{"compound": "Cu2AlTeSe2", "space_group": "Cm, #8", "system": "Cl-on-Te substitution, substitution level 1/6", "method": "HSE", "DOS near EF (about ±0.4 eV) [states/eV per atom]": 0.396}
{"compound": "TiTa3", "space_group": "P4/mmm, #123", "system": "neutral Ta vacancy defect (next to 4 Ta and 4 Ti), 32-atom host supercell, Ti-rich regime", "method": "BEEF-vdW", "remark": "doubtful: it includes the strain energy of another functional's geometry", "energy of formation [eV]": 2.50}